First-principles data

rev-vdW-DF2 gives neutral Va_Sb (site 2 of 2) in monoclinic Bi₂Sb₂STe₅ (Cm) (30-atom cell, from the pure elements) a ΔE_f of 1.9 eV.
SevenNet-0 (machine-learned potential) predicts that neutral Ga_Sb (site 1 of 7) in rhombohedral Ga₅Al₂Sb₇ (R3m) (42-atom cell, from the pure elements) has a ΔE_f of 0.6 eV.